Calculated properties

- gaseous Ti(OMe)3, name: trimethoxotitanium: G0W0@ωB97X-D3(BJ)//ωB97X-D3(BJ) (remark: not checked against measurements) binding energy of occupied level 1 counted down from the HOMO, degenerate levels counted once 7.1 eV, binding energy of occupied level 2 counted down from the HOMO, degenerate levels counted once 10.0 eV, binding energy of occupied level 3 counted down from the HOMO, degenerate levels counted once 10.4 eV, binding energy of occupied level 4 counted down from the HOMO, degenerate levels counted once 10.8 eV, binding energy of occupied level 5 counted down from the HOMO, degenerate levels counted once 15.2 eV, binding energy of occupied level 6 counted down from the HOMO, degenerate levels counted once 15.2 eV
- gaseous SnCl(NH2)2, name: diamidochlorotin: G0W0@ωB97X-D3(BJ)//ωB97X-D3(BJ) (remark: not checked against measurements) binding energy of occupied level 1 counted down from the HOMO, degenerate levels counted once 8.3 eV, binding energy of occupied level 2 counted down from the HOMO, degenerate levels counted once 9.8 eV, binding energy of occupied level 3 counted down from the HOMO, degenerate levels counted once 10.4 eV, binding energy of occupied level 4 counted down from the HOMO, degenerate levels counted once 10.5 eV, binding energy of occupied level 5 counted down from the HOMO, degenerate levels counted once 11.0 eV, binding energy of occupied level 6 counted down from the HOMO, degenerate levels counted once 11.4 eV